Calculated properties

MoSeTe (space group #187) (+1.5% biaxial strain in the (0001) plane) was studied in PBE+D3(BJ), where its lattice constant a equals 3.429 Å, its unit-cell edge length c equals 13.09 Å, its theoretical density equals 7.537 g/cm^3, its ⟨dNN⟩ equals 2.631 Å, its distance from selenium to the closest atom in its first coordination shell equals 2.560 Å and its distance from Se to its farthest first-shell neighbor equals 2.560 Å.
Within PW91, YPtBi (space group F-43m) (remark: without LO-TO splitting) is found to have an ω_max(Γ) of 154 cm^-1.
Within DFT-r2SCAN, Pd₃Cu₃Sn₂ (space group #166) (at 4 GPa) is found to have a lattice constant a of 4.337 Å, a unit-cell edge length c of 21.65 Å, a theoretical density of 10.56 g/cm^3, a ⟨dNN⟩ of 2.627 Å, a distance from palladium to the closest atom in its first coordination shell of 2.637 Å and a distance from Pd to its farthest first-shell neighbor of 3.081 Å.
CoPtCu (space group #156) (+1.6% biaxial strain in the (0001) plane) was studied in LAK, where its net spin moment equals 0.76 Bohr magnetons per atom.
Within SevenNet-0 (machine-learned potential), Ba₂TiPbO₆ (space group #38) is found to have a lowest zone-centre optic mode frequency (negative when imaginary) of 69.31 cm^-1.
SnSi3Ge4 (space group P-4m2) (+1.6% uniaxial strain along [001], other dimensions held) was studied in DFT-PBE, where its E_strained − E_unstrained equals 2.122 meV per atom and its stress along the uniaxial loading direction (positive for tension) equals 1.782 GPa.
Within HSE06@PBE, Sn₃SO₆ (space group #11) is found to have a computed VBM–CBM gap of 3.12 eV.
Within DFT-PBE, B20 cobalt monosilicide (space group #198) is found to have a lattice constant a of 4.441 Å, a theoretical density of 6.598 g/cm^3 and a ⟨dNN⟩ of 2.323 Å. In the lab, it shows a = 4.447 Å (FeSi type (B20), X-ray diffraction) and a density of 6.6 g/cm³ (cubic).
Within LAK, YScGaN₃ (space group #156) is found to have a cell volume per atom of 12.1 Å^3/atom.
TmNiP (space group #216) was studied in DFT-PBEsol, where its cell volume per atom equals 16.7 Å^3/atom.
A sheet of PbSe (-1% uniaxial strain in its plane, at right angles to a shortest lattice vector) was studied in DFT-r2SCAN, where its electron affinity χ equals 3.01 eV.
ordered GaP₀.₂As₀.₈ (space group #160) (+2% biaxial strain in the (0001) plane, other dimensions held) was studied in DFT-PBEsol (remark: doubtful: the gap is so narrow that the bands may be crossed or inverted), where its computed VBM–CBM gap equals 0.13 eV. In experiments on GaP0.2As0.8 (alloy, F-43m), the band gap is 1.67 eV (polycrystal, 1e+17 carriers per cm³, 300 K, direct, electroreflectance).